Calculated properties

At the r2SCAN molecular dynamics level, the recoil ejection of GeH2 from the surface of Si0.5Ge0.5(100)-(2×1), with one H on each dimer atom, then modified (added HCl: 1.6 per nm²) (kick along the outward normal to the group GeH2 as a whole, which has 1 Ge-Ge and 1 Ge-Si bonds to the surface and whose Ge lies 1.82 Å below the highest atom, 1.22 nm² cell at 0 K, one trajectory after a recoil of 5.786 eV) shows a rise of the GeH2 (at 13.99 fs) of 0.53 Å, a rise of the GeH2 (at 29.39 fs) of 1.03 Å, a rise of the GeH2 (at 49.17 fs) of 1.54 Å, a rise of the GeH2 (at 76.61 fs) of 2.02 Å, a rise of the GeH2 (at 117.66 fs) of 2.52 Å and a rise of the GeH2 (at 166.52 fs) of 3.01 Å.